First-principles data

θ-CuAl2(110)/C (8.2 nm⁻²)/θ-CuAl2(110) junction with Al termination below and Al2 termination above, bottom-to-top order, close-packed directions parallel; DFT-r2SCAN (remark: an idealized interface; a lower structure may exist); minimum C-Al internuclear distance 1.97 Å; minimum C-Cu internuclear distance 3.17 Å
L1_2-Al3Sc Σ5(310)[001] STGB with interstitial C, boundary loaded with 1.89 solute atoms per nm²; DFT-r2SCAN; minimum C-Al internuclear distance 2.04 Å; minimum C-Sc internuclear distance 2.20 Å; additional expansion perpendicular to the boundary plane vs. the clean boundary 0.01 Å